Simulation summary

With r²SCAN-D4//PBE0-D3(BJ), we obtain for the gas-phase reaction InMe2(dmp) + NH3 → InMe2(NH2) + NMe2Pr (dmp: 3-dimethylaminopropyl) (remark: not checked against measurements; the barrier from the reactants' complex may be much higher) a one-step barrier height in enthalpy at 298 K with respect to the free reactants of 92.7 kJ/mol.
Calculations on the reaction Hf(OtBu)4 → Hf(OtBu)3* + OtBu* (Hf(OtBu)4 = tetrakis(tert-butoxo)hafnium) at a full inhibitor layer of aniline (bound by aniline → C6H6N* + ½ H2; 5.4 per nm²), less one molecule per cell, on bare Cu(111) surface (1.48 nm² supercell, gas pressure 10 Pa) with transition-state theory on optB88-vdW//r²SCAN+rVV10 (remark: not checked against measurements; a surface atom is drawn up, over an unknown barrier; from a constrained structure, not a true saddle; the inhibitors move aside, over an unknown barrier; with estimated vibrations) yield a log10 of the rate constant from the adsorbed state in s⁻¹ at 250 °C of -26.0.
Calculations on the reaction GeH4(g) → GeH3* + H* (dissociative adsorption) at two bonded surface atoms (bare Ge and bare Ge) on Si(110) with H termination away from the reaction site (surface supercell of 1.25 nm²) with transition-state theory on rev-vdW-DF2//r²SCAN+rVV10 (remark: r2SCAN+rVV10 missed its lab check on barriers) yield a log10 of the rate in s⁻¹ per unoccupied site for gas-phase reactant at 1 Torr crossing the barrier at 400 °C of -1.3, a log10 of the rate in s⁻¹ per unoccupied site for gas-phase reactant at 1 Torr crossing the barrier at 600 °C of -0.3, a log10 of the rate in s⁻¹ per unoccupied site for gas-phase reactant at 1 Torr crossing the barrier at 800 °C of 0.4, a log10 of the rate in s⁻¹ per unoccupied site for gas-phase reactant at 1 Torr crossing the barrier at 1000 °C of 1.0, a log k (base 10, s⁻¹) referenced to the adsorbed state, T = 400 °C of 6.2 and a log k (base 10, s⁻¹) referenced to the adsorbed state, T = 600 °C of 7.5.
Calculations on OH adsorbed on hydroxylated anatase TiO2(001), with 4.7 terminal OH per nm² (molecular adsorbate, areal density 0.78 nm⁻²) with ωB97M-V//r²SCAN+rVV10 (remark: not checked against measurements; the real surface's reconstruction is left out) yield an adsorbate binding energy Eb (more negative = stronger binding) of -0.56 eV.
Calculations on dissociative ionization of gaseous MoO2Cl2 into MoOCl2 + O⁺ + 2 e⁻ by electron impact with B2GP-PLYP-D3(BJ)//ωB97X-D3(BJ) (remark: not checked against measurements) yield a thermochemical onset at 0 K of 20.06 eV.
Calculations on Pca2₁ Hf0.5Zr0.5O2 with 6.25% Ti on the cation sites ((111) film, biaxial strain ε = -3%, one quasi-random cation arrangement in a Hf15Zr15Ti2O64 cell) with r²SCAN (remark: not checked against measurements) yield a unit-cell parameter a of 5.186 Å, a lattice parameter b of 4.981 Å and a unit-cell parameter c of 5.016 Å.
Calculations on rutile TiO2 with 1 Y_Ti and 1 Li_i per 8-f.u. cell (space group P1, fully optimized lattice, most stable atomic arrangement found) with GGA-PBEsol (remark: not checked against measurements) yield a lowest zone-center optical phonon frequency of the 25-atom cell without LO-TO splitting of 60 cm⁻¹ and a maximum zone-center optical frequency ω_max for the 25-atom cell excluding LO-TO splitting of 812 cm⁻¹.
Calculations on HCO* → CH* + O* on Al/Rh-terminated RhAl(110) with RPBE//rev-vdW-DF2 yield an activation barrier relative to the adsorbed reactant of 1.31 eV.